## V14MoIr in P4/mmm, Ir_{V}^0 center (site 2 of 5), 32-atom host supercell, chemical potentials taken from the elemental phases
r2SCAN meta-GGA results
formation energy E_f: -2.10 eV

## HfAg3S4 in P-43m, V_{S}^0 center, 32-atom host supercell, chemical potentials taken from the elemental phases
r2SCAN meta-GGA results
formation energy E_f: 1.57 eV

## Sn5Ge7 in P2, V_{Ge}^0 center (site 2 of 4), tin-rich, 24 atoms/cell
DFT (PBEsol) results
formation energy E_f: 1.40 eV

## ordered YSc1.5In1.5N4 in P-4m2, Y_{In}^0 center (site 3 of 3), 32-atom host supercell, chemical potentials taken from the elemental phases
r2SCAN meta-GGA results
formation energy E_f: -4.19 eV

## ordered Sr0.25Ca0.75Zn2 in Cm, N_{i}^0 center, 36-atom host supercell, chemical potentials taken from the elemental phases
BEEF-vdW results
remark: doubtful: it includes the strain energy of another functional's geometry
formation energy E_f: 0.27 eV

## NbWSiC3 in P3m1, V_{W}^0 center, 24-atom host supercell, chemical potentials taken from the elemental phases
r2SCAN-L results
remark: doubtful: it includes the strain energy of another functional's geometry
formation energy E_f: 2.63 eV

## BaGe3Se4 in Pm, V_{Se}^0 center (site 4 of 4), 32-atom host supercell, chemical potentials taken from the elemental phases
optB88-vdW results
remark: doubtful: it includes the strain energy of another functional's geometry
formation energy E_f: 2.21 eV

## TaVMo6 in P4/mmm, neutral vanadium on the molybdenum site (site 2 of 3), 32-atom host supercell, chemical potentials taken from the elemental phases
DFT (PBEsol) results
formation energy E_f: -0.08 eV